When 2H-WSe2 [P63/mmc] is calculated with r²SCAN+rVV10, the calculated electronic band gap is 1.13 eV. Experiment gives it a band gap of 1.2 eV (indirect).
When trigonal GeS2 [P3121] is calculated with DFT-r2SCAN, the calculated E_g (direct) is 2.334 eV.
When cubic CuV3 [Pm-3n] is calculated with DFT-PBEsol, the C44 is 66.11 GPa, the largest local spin magnetic moment μ_spin is 0.174 Bohr magnetons, the ν_H is 0.318, the longitudinal acoustic velocity (polycrystalline average) is 6.569 km s⁻¹, the transverse elastic wave velocity in the polycrystal is 3.397 km s⁻¹ and the Debye temperature from elastic constants is 487.3 K.
When triclinic GaAlIn2B2As6 [P1] is calculated with PET-OMat-S (machine-learned potential) (remark: without LO-TO splitting), the top zone-centre optical mode is 590 1/cm.
We ran rSCAN on RbSiH3 [P21/m] and found that its mean atomic volume is 18.1 A^3/atom.
We ran mBEEF on tetragonal GaPt2Mg [I4/mmm] and found that its D(E) averaged from about 0.2 eV below to about 0.2 eV above E_F is 0.190 states/eV per atom and its Fermi-surface average of v_F is 11.74 10⁵ m/s.
When PtCu [P4/mmm] is calculated with DFT-r2SCAN, the room-temperature resistivity is 6.0 μΩ cm.
When tetragonal Mn2BaAs2O [P4/mmm] is calculated with AM05, the net magnetization is 0.00 μ_B/atom.
We ran DFT (LDA) on monoclinic C2Si3 [Cm] (remark: doubtful) and found that its D(E) averaged from about 0.2 eV below to about 0.2 eV above E_F is 0.224 states/eV per atom.
When tetragonal Ni4ZrHf2Sb4 [I-42m] is calculated with DFT-HSE06, the calculated electronic band gap is 0.88 eV.
We ran SevenNet-0 (machine-learned potential) on GdRbO2 [R-3m] (remark: without LO-TO splitting) and found that its top zone-centre optical mode is 474 1/cm.
When orthorhombic Pd4CoFeTa2 [Cmmm] is calculated with DFT-PBEsol, the D(E) averaged from about 0.2 eV below to about 0.2 eV above E_F is 0.765 states/eV per atom, the spin polarization near E_F is -55.48 %, the Hill-averaged shear modulus G_H is 103.2 GPa, the Young's modulus (Voigt–Reuss–Hill average) is 269.5 GPa, the largest local spin magnetic moment μ_spin is 2.228 Bohr magnetons and the ν_H is 0.306.